Computed values

[r2SCAN] Zn5Re2N8 (space group I-4m2): elastic shear modulus = 59 GPa, E = 153 GPa
[r2SCAN+rVV10] La4GaTe3 (space group Cmmm): elastic shear modulus = 29 GPa, E = 73 GPa
[r2SCAN] Sc4C3 (space group I-43d): elastic shear modulus = 70.3 GPa, E = 176 GPa
[r2SCAN] ScCo3B2 (space group P6/mmm), no spin: elastic shear modulus = 139 GPa, E = 350 GPa
[r2SCAN] Ce6SiO12 (space group R-3): elastic shear modulus = 61 GPa, E = 162 GPa
[r2SCAN+U] Ni8CrGe7Te8O48 (space group P1): elastic shear modulus = 85 GPa, E = 216 GPa
[r2SCAN+rVV10] Pd11Ge2Te2 (space group Fd-3m): elastic shear modulus = 40 GPa, E = 111 GPa
[r2SCAN] TaCoNi2 (space group Amm2): elastic shear modulus = 110 GPa, E = 284 GPa
[r2SCAN+rVV10] Mn3V2O10 (space group C2/m): elastic shear modulus = 18 GPa, E = 47 GPa
[r2SCAN] TiMnSi4 (space group F222): elastic shear modulus = 111 GPa, E = 261 GPa
[r2SCAN+rVV10] CsHf8N10 (space group R3m): elastic shear modulus = 55 GPa, E = 144 GPa
[r2SCAN+rVV10] Hg5Cd5Te2S8 (space group P-4): elastic shear modulus = 14 GPa, E = 40 GPa
[r2SCAN] V5Mn4Fe2 (space group P4/mmm): elastic shear modulus = 94 GPa, E = 218 GPa
[r2SCAN] Zn2Ga2O5 (space group P6_3/mmc): elastic shear modulus = 54 GPa, E = 147 GPa
[r2SCAN] Lu5W2N5 (space group I4/mmm): elastic shear modulus = 147 GPa, E = 355 GPa
[PBEsol] Sc3Co4Sn (space group R-3m): elastic shear modulus = 64 GPa, E = 168 GPa
[r2SCAN] Zr9GeTe15 (space group P3m1): elastic shear modulus = 19 GPa, E = 46 GPa
[r2SCAN] Ba5NiBi2 (space group Pbam): elastic shear modulus = 13 GPa, E = 32 GPa
[r2SCAN] Ba2RhHO2 (space group Immm): elastic shear modulus = 39 GPa, E = 102 GPa
[r2SCAN] Cu12Co2Te13 (space group P1): elastic shear modulus = 10 GPa, E = 25 GPa
[r2SCAN] KCuHfS3 (space group P2_1/m): elastic shear modulus = 26 GPa, E = 64 GPa
[r2SCAN] HfSnO4 (space group P2/c): elastic shear modulus = 88 GPa, E = 230 GPa
[r2SCAN] Nb3ReAu2 (space group P2/m): elastic shear modulus = 48 GPa, E = 133 GPa
[r2SCAN] TaPd2Cu (space group I4/mmm): elastic shear modulus = 71 GPa, E = 192 GPa
[r2SCAN] CuAlGe2P4 (space group Pc): elastic shear modulus = 57 GPa, E = 142 GPa
[r2SCAN] CsTi9C6O6 (space group C2/m): elastic shear modulus = 50 GPa, E = 129 GPa
[r2SCAN] KRh4Ga2Bi2 (space group P4/mmm): elastic shear modulus = 31.2 GPa, E = 77.6 GPa
[r2SCAN+rVV10] chalcopyrite lithium indium telluride: elastic shear modulus = 12 GPa, E = 30 GPa
[r2SCAN] Li3AcN2 (space group Ia-3): elastic shear modulus = 27 GPa, E = 70 GPa
[r2SCAN+U] Mg6ZnVO8 (space group P4/mmm): elastic shear modulus = 121 GPa, E = 295 GPa
[r2SCAN] KBa3Sn2TaO10 (space group P4/mmm): elastic shear modulus = 69 GPa, E = 175 GPa
[PBEsol] NaLa3Zn4Sn4 (space group P-6m2): elastic shear modulus = 34 GPa, E = 84 GPa